r²SCAN predicts that C incorporated on As or P sites at the In₀.₅Al₀.₅As/InP(001) heterojunction interface (1.43×10¹⁴ atoms/cm²) has a relative energy (P site in bulk-like InP vs. main interface site) of 0.28 eV, an energy at the P site in the sixth atomic layer of InP relative to the main interface site of 0.27 eV, a relative energy for P-site substitution in the fourth InP atomic layer (main interface site = 0) of 0.25 eV, an energy change on moving the impurity from the main interface site to the P site in the second atomic layer of InP of 0.23 eV, an E(As site, 1st atomic layer of In₀.₅Al₀.₅As) − E(main interface site) of 0.00 eV and a relative energy (As site in bulk-like In₀.₅Al₀.₅As vs. main interface site) of -0.18 eV.
r2SCAN+rVV10 with HSE06 band edges gives hafnium digermanide (010) [Cmcm] deposited on silicon carbide (110) [F4̄3m] (remark: this method failed a lab check: a barrier's change between two metals on one substrate) a Φ_Bn of 0.46 eV and a Φ_Bp of 1.76 eV.